First-principles data

1. Au₄Br₈CdHg (Amm2): MN15-L (remark: doubtful) hole eff. mass (directional harmonic avg.) 2.069 m0
2. I₂Pb, two-dimensional structure, strained -1% along both in-plane axes: rSCAN hole eff. mass (directional harmonic avg.) 1.187 m0, strain energy per atom 0.783 meV/atom, average in-plane stress (tensile positive) -0.205 N/m